In4Sb3P in Pmm2 by r²SCAN+rVV10 -> cell volume per atom 32 A^3/atom
orthorhombic copper scandium tin sulfide (CuScSnS3) in Cmcm, No. 63 by DFT-r2SCAN -> hull distance 55 meV atom⁻¹, cohesive energy 4.44 eV atom⁻¹, ρ 4.60 g/cm³, heat of formation with spin-orbit effects included -1.098 eV atom⁻¹
cubic ruthenium germanide (RuGe) in Pm-3m, No. 221 by DFT-r2SCAN -> enthalpy of formation -0.2 eV atom⁻¹
orthorhombic intermetallic FePt2 in Immm, No. 71 by DFT-r2SCAN -> elastic constant C44 115 GPa, elastic constant C55 53.7 GPa, elastic constant C66 114 GPa
orthorhombic yttrium boride (YB) in Cmcm, No. 63 by r²SCAN+rVV10 -> density of electronic states at ε_F 0.61 per eV per atom
CeYAc2O6 in P21/c by r²SCAN+U -> cell volume per atom 17 A^3/atom
tetragonal barium scandium tin oxide (Ba2Sc2Sn2O) in I4/mmm, No. 139 by DFT-r2SCAN -> interband contribution to ε_2 at 0.5 eV 15, interband contribution to ε_2 at 0.75 eV 19, interband contribution to ε_2 at 1 eV 15, interband contribution to ε_2 at 1.25 eV 13, interband contribution to ε_2 at 1.5 eV 15, interband contribution to ε_2 at 2 eV 9.5
monoclinic potassium copper niobium selenide (K3Cu3Nb2Se8) in C2/c, No. 15 by r²SCAN+SOC -> spin-orbit-induced spin splitting in the valence band 0.00 meV, spin-splitting parameter α of the valence band 0.00 eV Å, conduction-band spin splitting 0.00 meV, conduction-band spin-splitting coefficient α 0.00 eV Å
rhombohedral Sr2CaPdPt6B2 in R-3m, No. 166 by DFT-r2SCAN -> lightness (L*) 78, CIELAB red-green coordinate a* 5, CIELAB b* 9, metric chroma C*_ab 10
monoclinic intermetallic Ba3Mg7Pt4 in C2/m, No. 12 by DFT-r2SCAN -> D(E_F) with spin-orbit interaction 0.41 per eV per atom
rhombohedral RbUSeS in R3m, No. 160 by r²SCAN+rVV10 -> average QTAIM atomic volume of Rb 28.3 Å³, average QTAIM atomic volume of U 22.2 Å³, average QTAIM atomic volume of Se 36.8 Å³, average QTAIM atomic volume of S 32.5 Å³
monoclinic K2CeI4Br2 in C2/m, No. 12 by r²SCAN+rVV10 -> EFG tensor eigenvalue V_zz for I 8.62 ×10²¹ V/m², iodine electric field gradient (EFG) asymmetry parameter 0.72, modulus of the iodine nuclear quadrupole coupling e²Qq/h 143 MHz, maximum iodine nuclear quadrupole resonance (NQR) frequency 39.7 MHz, EFG tensor eigenvalue V_zz for Br 4.94 ×10²¹ V/m², bromine electric field gradient (EFG) asymmetry parameter 0.24
rhombohedral tin sulfide (SnS2) in R-3m, No. 166 by DFT-HSE06 -> calculated E_gap 2.3 eV [measured: SnS2 (P-3m1): band gap 2.28 eV (single crystal, p-type, halogen-free vapor transport, 5% excess sulfur)]
BiPdIrO6 in P42nm by DFT-r2SCAN -> local magnetic moment on Pd 0.10 μ_B, local magnetic moment on Ir 0.49 μ_B
tetragonal manganese tin oxide (MnSn2O6) in P42/mnm, No. 136 by r²SCAN+SOC -> magnetocrystalline anisotropy coefficient -0.14 MJ/m³, MAE -0.088 meV per magnetic atom, total spin magnetisation (μ₀M_spin) 0.35 T
hexagonal barium gallium silicide (BaGaSi) in P63/mmc, No. 194 by DFT-r2SCAN -> cell volume per atom 27 A^3/atom
orthorhombic cesium rubidium platinum sulfide (CsRbPtS2) in Imm2, No. 44 by r²SCAN+rVV10 -> modulus of the rubidium nuclear quadrupole coupling e²Qq/h 13.6 MHz, maximum rubidium nuclear quadrupole resonance (NQR) frequency 7.77 MHz, EFG tensor eigenvalue V_zz for S -10.9 ×10²¹ V/m², sulfur electric field gradient (EFG) asymmetry parameter 0.60, modulus of the sulfur nuclear quadrupole coupling e²Qq/h 18.4 MHz, maximum sulfur nuclear quadrupole resonance (NQR) frequency 9.72 MHz
orthorhombic lanthanum titanium tantalum oxide (LaTiTaO6) in Pna21, No. 33 by r²SCAN+SOC -> spin-orbit-induced spin splitting in the valence band 1 meV, conduction-band spin splitting 0.00 meV
rhombohedral Y2Fe17 in R-3m, No. 166 by DFT-r2SCAN -> Y 4d electron count per atom (filled states) 2.3, centre of gravity of the occupied Y 4d states with respect to the Fermi energy -2.18 eV, Fe 3d electron count per atom (filled states) 6.8, centre of gravity of the occupied Fe 3d states with respect to the Fermi energy -2.44 eV
monoclinic cesium zinc indium chloride (CsZnInCl4) in P21/m, No. 11 by r²SCAN+rVV10 -> shear modulus of elasticity 6.0 GPa, E 16.2 GPa, Poisson's ratio σ 0.34, ρ 3.65 g/cm³, bulk modulus 16.9 GPa, Ranganathan–Ostoja-Starzewski anisotropy index 2.6
rhombohedral La2GeS in R-3m, No. 166 by r²SCAN+rVV10 -> mean Bader effective charge Q_B of La 1.61 e, mean Bader effective charge Q_B of Ge -1.79 e, mean Bader effective charge Q_B of S -1.43 e
tetragonal francium plutonium oxide (Fr2PuO4) in I4/mmm, No. 139 by r²SCAN+U -> enthalpy of formation -2.4 eV atom⁻¹
trigonal intermetallic Ca2MgGa6 in P-3m1, No. 164 by DFT-r2SCAN -> reflectance at 450 nm 65 %, reflectance at 550 nm 64 %, reflectance at 633 nm 63 %, reflectance at 650 nm 65 %
orthorhombic intermetallic Ca2YMg2 in Cmmm, No. 65 by DFT-r2SCAN -> density of electronic states at ε_F 0.83 per eV per atom